Computed values

Calculations on CoCr$_{2}$MnO$_{6}$ (R3) with r2SCAN+U yield an average QTAIM charge of Co of 1.42 e, an average QTAIM charge of Mn of 1.97 e, an average QTAIM charge of Cr of 1.89 e and an average QTAIM charge of O of -1.19 e. Calculations on Cu$_{3}$O$_{6}$Pt (R3) with hybrid DFT (HSE06) yield a max. abs. magnetic moment per Cu atom (within atomic spheres) of 1.03 μB and a max. abs. magnetic moment per O atom (within atomic spheres) of 0.34 μB. With DFT (r2SCAN), we obtain for CaNSnSr (Cmcm) an interband ε$_{2}$ at 0.5 eV of 0.23, an interband ε$_{2}$ at 0.75 eV of 1.2, an interband ε$_{2}$ at 1 eV of 4.8, an interband ε$_{2}$ at 1.25 eV of 4.4, an interband ε$_{2}$ at 1.5 eV of 4.3 and an interband ε$_{2}$ at 2 eV of 7.7. Calculations on C$_{7}$H$_{16}$N$_{8}$O$_{4}$S$_{2}$ (C2) with hybrid DFT (HSE06) yield a theoretical energy band gap of 4.32 eV.